DFT results

Formula & Space group & Case & Method & Remark & Result \\
\hline
Mn$_3$Cd$_2$O$_8$ & C2/m & temperature: 300, mass of: Cd, mass: 300.0 & Boltzmann equation in r2SCAN+U, with Cd's mass set to 300 & without scattering by spins & Tr(κ$_{ph}$)/3 at room temperature from the phonon Boltzmann equation at the r2SCAN+U level, with one atomic species assigned a different mass 8.48 W/m·K; maximum directional κ$_{lat}$ at room temperature from the phonon BTE with r²SCAN+U force constants and an artificial mass for one element 10.20 W/m·K; smallest principal value of the lattice thermal conductivity tensor at room temperature from the Boltzmann transport equation with r²SCAN+U and a modified mass for one element 7.15 W/m·K; ratio of κ$_{ph}$ in the most conductive direction to that in the least conductive at room temperature with one element assigned a different mass (BTE, r2SCAN with Hubbard U) 1.43; r2SCAN+U BTE mean phonon thermal conductivity κ$_{ph}$ at room temperature with no isotope disorder and the mass of one element substituted 8.63 W/m·K; a-axis lattice thermal conductivity at room temperature (BTE, r2SCAN+U, atomic mass of one element modified) 7.74 W/m·K \\
TiFeSbO$_6$ & P4$_2$nm & temperature: 300, mass of: Sb, mass: 180.9 & Boltzmann equation in r2SCAN+U, with Sb's mass set to 180.9 & without scattering by spins & Tr(κ$_{ph}$)/3 at room temperature from the phonon Boltzmann equation at the r2SCAN+U level, with one atomic species assigned a different mass 12.72 W/m·K; maximum directional κ$_{lat}$ at room temperature from the phonon BTE with r²SCAN+U force constants and an artificial mass for one element 13.30 W/m·K; smallest principal value of the lattice thermal conductivity tensor at room temperature from the Boltzmann transport equation with r²SCAN+U and a modified mass for one element 12.43 W/m·K; ratio of κ$_{ph}$ in the most conductive direction to that in the least conductive at room temperature with one element assigned a different mass (BTE, r2SCAN with Hubbard U) 1.07; r2SCAN+U BTE mean phonon thermal conductivity κ$_{ph}$ at room temperature with no isotope disorder and the mass of one element substituted 12.84 W/m·K; a-axis lattice thermal conductivity at room temperature (BTE, r2SCAN+U, atomic mass of one element modified) 12.43 W/m·K \\
NbCrBa$_2$O$_6$ & P6$_3$/mmc & temperature: 300, mass of: Ba, mass: 300.0 & Boltzmann equation in r2SCAN+U, with Ba's mass set to 300 & without scattering by spins & Tr(κ$_{ph}$)/3 at room temperature from the phonon Boltzmann equation at the r2SCAN+U level, with one atomic species assigned a different mass 4.78 W/m·K; maximum directional κ$_{lat}$ at room temperature from the phonon BTE with r²SCAN+U force constants and an artificial mass for one element 4.83 W/m·K; smallest principal value of the lattice thermal conductivity tensor at room temperature from the Boltzmann transport equation with r²SCAN+U and a modified mass for one element 4.67 W/m·K; ratio of κ$_{ph}$ in the most conductive direction to that in the least conductive at room temperature with one element assigned a different mass (BTE, r2SCAN with Hubbard U) 1.03; r2SCAN+U BTE mean phonon thermal conductivity κ$_{ph}$ at room temperature with no isotope disorder and the mass of one element substituted 4.86 W/m·K; a-axis lattice thermal conductivity at room temperature (BTE, r2SCAN+U, atomic mass of one element modified) 4.83 W/m·K \\
Cu2Ta2O7 & P-1 & temperature: 300, grain: 50, mass of: Ta, mass: 92.9 & Boltzmann equation in r2SCAN+U, with Ta's mass set to 92.9 & without scattering by spins & Tr(κ$_{ph}$)/3 at room temperature from the phonon Boltzmann equation at the r2SCAN+U level, with one atomic species assigned a different mass 2.21 W/m·K; maximum directional κ$_{lat}$ at room temperature from the phonon BTE with r²SCAN+U force constants and an artificial mass for one element 3.09 W/m·K; smallest principal value of the lattice thermal conductivity tensor at room temperature from the Boltzmann transport equation with r²SCAN+U and a modified mass for one element 1.62 W/m·K; ratio of κ$_{ph}$ in the most conductive direction to that in the least conductive at room temperature with one element assigned a different mass (BTE, r2SCAN with Hubbard U) 1.91; r2SCAN+U BTE mean phonon thermal conductivity κ$_{ph}$ at room temperature with no isotope disorder and the mass of one element substituted 2.21 W/m·K; a-axis lattice thermal conductivity at room temperature (BTE, r2SCAN+U, atomic mass of one element modified) 2.88 W/m·K \\
MnCuSr$_3$O$_6$ & C2/c & temperature: 300, grain: 50, mass of: Cu, mass: 300.0 & Boltzmann equation in r2SCAN+U, with Cu's mass set to 300 & without scattering by spins & Tr(κ$_{ph}$)/3 at room temperature from the phonon Boltzmann equation at the r2SCAN+U level, with one atomic species assigned a different mass 4.04 W/m·K; maximum directional κ$_{lat}$ at room temperature from the phonon BTE with r²SCAN+U force constants and an artificial mass for one element 5.40 W/m·K; smallest principal value of the lattice thermal conductivity tensor at room temperature from the Boltzmann transport equation with r²SCAN+U and a modified mass for one element 3.00 W/m·K; ratio of κ$_{ph}$ in the most conductive direction to that in the least conductive at room temperature with one element assigned a different mass (BTE, r2SCAN with Hubbard U) 1.80; r2SCAN+U BTE mean phonon thermal conductivity κ$_{ph}$ at room temperature with no isotope disorder and the mass of one element substituted 4.10 W/m·K; a-axis lattice thermal conductivity at room temperature (BTE, r2SCAN+U, atomic mass of one element modified) 4.54 W/m·K \\
Mn$_{13}$Cu$_{11}$O$_{32}$ & R3 & temperature: 300, grain: 50, mass of: Cu, mass: 300.0 & Boltzmann equation in r2SCAN+U, with Cu's mass set to 300 & without scattering by spins & Tr(κ$_{ph}$)/3 at room temperature from the phonon Boltzmann equation at the r2SCAN+U level, with one atomic species assigned a different mass 1.75 W/m·K; maximum directional κ$_{lat}$ at room temperature from the phonon BTE with r²SCAN+U force constants and an artificial mass for one element 1.87 W/m·K; smallest principal value of the lattice thermal conductivity tensor at room temperature from the Boltzmann transport equation with r²SCAN+U and a modified mass for one element 1.69 W/m·K; ratio of κ$_{ph}$ in the most conductive direction to that in the least conductive at room temperature with one element assigned a different mass (BTE, r2SCAN with Hubbard U) 1.11; r2SCAN+U BTE mean phonon thermal conductivity κ$_{ph}$ at room temperature with no isotope disorder and the mass of one element substituted 1.76 W/m·K; a-axis lattice thermal conductivity at room temperature (BTE, r2SCAN+U, atomic mass of one element modified) 1.69 W/m·K \\
Bi2Fe4O9 & Pbam & temperature: 300, grain: 50, mass of: Bi, mass: 56.0 & Boltzmann equation in r2SCAN+U, with Bi's mass set to 56 & without scattering by spins & Tr(κ$_{ph}$)/3 at room temperature from the phonon Boltzmann equation at the r2SCAN+U level, with one atomic species assigned a different mass 4.07 W/m·K; r2SCAN+U BTE mean phonon thermal conductivity κ$_{ph}$ at room temperature with no isotope disorder and the mass of one element substituted 4.09 W/m·K; directionally averaged κ$_L$ (300 K, 50 nm grains, r²SCAN+U phonon BTE, one element's mass modified) 2.39 W/m·K \\
Cu$_2$Ca$_3$O$_5$ & Immm & temperature: 300, mass of: Ca, mass: 87.6 & Boltzmann equation in r2SCAN+U, with Ca's mass set to 87.6 & without scattering by spins & Tr(κ$_{ph}$)/3 at room temperature from the phonon Boltzmann equation at the r2SCAN+U level, with one atomic species assigned a different mass 5.76 W/m·K; maximum directional κ$_{lat}$ at room temperature from the phonon BTE with r²SCAN+U force constants and an artificial mass for one element 6.70 W/m·K; smallest principal value of the lattice thermal conductivity tensor at room temperature from the Boltzmann transport equation with r²SCAN+U and a modified mass for one element 5.03 W/m·K; ratio of κ$_{ph}$ in the most conductive direction to that in the least conductive at room temperature with one element assigned a different mass (BTE, r2SCAN with Hubbard U) 1.33; r2SCAN+U BTE mean phonon thermal conductivity κ$_{ph}$ at room temperature with no isotope disorder and the mass of one element substituted 5.80 W/m·K; a-axis lattice thermal conductivity at room temperature (BTE, r2SCAN+U, atomic mass of one element modified) 5.55 W/m·K \\
barium nickel tetrafluoride & Cmc2$_1$ & temperature: 300, grain: 20, mass of: Ba, mass: 19.0 & Boltzmann equation in r2SCAN+U, with Ba's mass set to 19 & without scattering by spins & Tr(κ$_{ph}$)/3 at room temperature from the phonon Boltzmann equation at the r2SCAN+U level, with one atomic species assigned a different mass 2.19 W/m·K; maximum directional κ$_{lat}$ at room temperature from the phonon BTE with r²SCAN+U force constants and an artificial mass for one element 2.77 W/m·K; smallest principal value of the lattice thermal conductivity tensor at room temperature from the Boltzmann transport equation with r²SCAN+U and a modified mass for one element 1.59 W/m·K; ratio of κ$_{ph}$ in the most conductive direction to that in the least conductive at room temperature with one element assigned a different mass (BTE, r2SCAN with Hubbard U) 1.74; r2SCAN+U BTE mean phonon thermal conductivity κ$_{ph}$ at room temperature with no isotope disorder and the mass of one element substituted 2.19 W/m·K; a-axis lattice thermal conductivity at room temperature (BTE, r2SCAN+U, atomic mass of one element modified) 2.77 W/m·K \\
VMg$_2$O$_3$ & P-3m1 & temperature: 300, mass of: V, mass: 24.3 & Boltzmann equation in r2SCAN+U, with V's mass set to 24.3 & without scattering by spins & Tr(κ$_{ph}$)/3 at room temperature from the phonon Boltzmann equation at the r2SCAN+U level, with one atomic species assigned a different mass 42.29 W/m·K; maximum directional κ$_{lat}$ at room temperature from the phonon BTE with r²SCAN+U force constants and an artificial mass for one element 43.79 W/m·K; smallest principal value of the lattice thermal conductivity tensor at room temperature from the Boltzmann transport equation with r²SCAN+U and a modified mass for one element 41.55 W/m·K; ratio of κ$_{ph}$ in the most conductive direction to that in the least conductive at room temperature with one element assigned a different mass (BTE, r2SCAN with Hubbard U) 1.05; r2SCAN+U BTE mean phonon thermal conductivity κ$_{ph}$ at room temperature with no isotope disorder and the mass of one element substituted 47.69 W/m·K; a-axis lattice thermal conductivity at room temperature (BTE, r2SCAN+U, atomic mass of one element modified) 41.55 W/m·K \\
V$_4$CaO$_9$ & P4/n & temperature: 300, grain: 50, mass of: Ca, mass: 300.0 & Boltzmann equation in r2SCAN+U, with Ca's mass set to 300 & without scattering by spins & Tr(κ$_{ph}$)/3 at room temperature from the phonon Boltzmann equation at the r2SCAN+U level, with one atomic species assigned a different mass 5.28 W/m·K; maximum directional κ$_{lat}$ at room temperature from the phonon BTE with r²SCAN+U force constants and an artificial mass for one element 6.26 W/m·K; smallest principal value of the lattice thermal conductivity tensor at room temperature from the Boltzmann transport equation with r²SCAN+U and a modified mass for one element 3.32 W/m·K; ratio of κ$_{ph}$ in the most conductive direction to that in the least conductive at room temperature with one element assigned a different mass (BTE, r2SCAN with Hubbard U) 1.89; r2SCAN+U BTE mean phonon thermal conductivity κ$_{ph}$ at room temperature with no isotope disorder and the mass of one element substituted 5.37 W/m·K; a-axis lattice thermal conductivity at room temperature (BTE, r2SCAN+U, atomic mass of one element modified) 6.26 W/m·K \\
calcium magnesium dioxide & R-3m & temperature: 300, mass of: Mg, mass: 50.9 & Boltzmann equation in r2SCAN+U, with Mg's mass set to 50.9 & - & Tr(κ$_{ph}$)/3 at room temperature from the phonon Boltzmann equation at the r2SCAN+U level, with one atomic species assigned a different mass 10.54 W/m·K; maximum directional κ$_{lat}$ at room temperature from the phonon BTE with r²SCAN+U force constants and an artificial mass for one element 10.73 W/m·K; smallest principal value of the lattice thermal conductivity tensor at room temperature from the Boltzmann transport equation with r²SCAN+U and a modified mass for one element 10.18 W/m·K; ratio of κ$_{ph}$ in the most conductive direction to that in the least conductive at room temperature with one element assigned a different mass (BTE, r2SCAN with Hubbard U) 1.05; r2SCAN+U BTE mean phonon thermal conductivity κ$_{ph}$ at room temperature with no isotope disorder and the mass of one element substituted 10.80 W/m·K; average phonon linewidth-to-frequency ratio at room temperature from the r2SCAN+U Boltzmann transport equation with the mass of one element modified 2.65 % \\
EuCu3O4 & Pm-3n & temperature: 300, mass of: Eu, mass: 87.6 & Boltzmann equation in r2SCAN+U, with Eu's mass set to 87.6 & without scattering by electrons or spins; metallic, and in good metals electrons carry most of the heat; the lattice part leaves out scattering by electrons, so may be too high & Tr(κ$_{ph}$)/3 at room temperature from the phonon Boltzmann equation at the r2SCAN+U level, with one atomic species assigned a different mass 6.07 W/m·K; maximum directional κ$_{lat}$ at room temperature from the phonon BTE with r²SCAN+U force constants and an artificial mass for one element 6.07 W/m·K; smallest principal value of the lattice thermal conductivity tensor at room temperature from the Boltzmann transport equation with r²SCAN+U and a modified mass for one element 6.07 W/m·K; ratio of κ$_{ph}$ in the most conductive direction to that in the least conductive at room temperature with one element assigned a different mass (BTE, r2SCAN with Hubbard U) 1.00; r2SCAN+U BTE mean phonon thermal conductivity κ$_{ph}$ at room temperature with no isotope disorder and the mass of one element substituted 6.12 W/m·K; a-axis lattice thermal conductivity at room temperature (BTE, r2SCAN+U, atomic mass of one element modified) 6.07 W/m·K \\
VMg$_4$O$_5$ & C2/m & temperature: 300, mass of: V, mass: 24.3 & Boltzmann equation in r2SCAN+U, with V's mass set to 24.3 & without scattering by spins & Tr(κ$_{ph}$)/3 at room temperature from the phonon Boltzmann equation at the r2SCAN+U level, with one atomic species assigned a different mass 34.26 W/m·K; maximum directional κ$_{lat}$ at room temperature from the phonon BTE with r²SCAN+U force constants and an artificial mass for one element 39.65 W/m·K; smallest principal value of the lattice thermal conductivity tensor at room temperature from the Boltzmann transport equation with r²SCAN+U and a modified mass for one element 28.28 W/m·K; ratio of κ$_{ph}$ in the most conductive direction to that in the least conductive at room temperature with one element assigned a different mass (BTE, r2SCAN with Hubbard U) 1.40; r2SCAN+U BTE mean phonon thermal conductivity κ$_{ph}$ at room temperature with no isotope disorder and the mass of one element substituted 37.31 W/m·K; a-axis lattice thermal conductivity at room temperature (BTE, r2SCAN+U, atomic mass of one element modified) 34.06 W/m·K \\
barium nickel tungstate & Fm-3m & temperature: 300, mass of: W, mass: 58.7 & Boltzmann equation in r2SCAN+U, with W's mass set to 58.7 & without scattering by spins & Tr(κ$_{ph}$)/3 at room temperature from the phonon Boltzmann equation at the r2SCAN+U level, with one atomic species assigned a different mass 5.91 W/m·K; maximum directional κ$_{lat}$ at room temperature from the phonon BTE with r²SCAN+U force constants and an artificial mass for one element 5.91 W/m·K; smallest principal value of the lattice thermal conductivity tensor at room temperature from the Boltzmann transport equation with r²SCAN+U and a modified mass for one element 5.91 W/m·K; ratio of κ$_{ph}$ in the most conductive direction to that in the least conductive at room temperature with one element assigned a different mass (BTE, r2SCAN with Hubbard U) 1.00; r2SCAN+U BTE mean phonon thermal conductivity κ$_{ph}$ at room temperature with no isotope disorder and the mass of one element substituted 5.97 W/m·K; a-axis lattice thermal conductivity at room temperature (BTE, r2SCAN+U, atomic mass of one element modified) 5.91 W/m·K \\
vanadyl molybdate & P4/n & temperature: 300, mass of: Mo, mass: 300.0 & Boltzmann equation in r2SCAN+U+rVV10, with Mo's mass set to 300 & without scattering by spins & Tr(κ$_{ph}$)/3 at room temperature from the phonon Boltzmann equation at the r2SCAN+U level, with one atomic species assigned a different mass 5.24 W/m·K; maximum directional κ$_{lat}$ at room temperature from the phonon BTE with r²SCAN+U force constants and an artificial mass for one element 6.51 W/m·K; smallest principal value of the lattice thermal conductivity tensor at room temperature from the Boltzmann transport equation with r²SCAN+U and a modified mass for one element 2.72 W/m·K; ratio of κ$_{ph}$ in the most conductive direction to that in the least conductive at room temperature with one element assigned a different mass (BTE, r2SCAN with Hubbard U) 2.40; r2SCAN+U BTE mean phonon thermal conductivity κ$_{ph}$ at room temperature with no isotope disorder and the mass of one element substituted 5.41 W/m·K; a-axis lattice thermal conductivity at room temperature (BTE, r2SCAN+U, atomic mass of one element modified) 6.51 W/m·K \\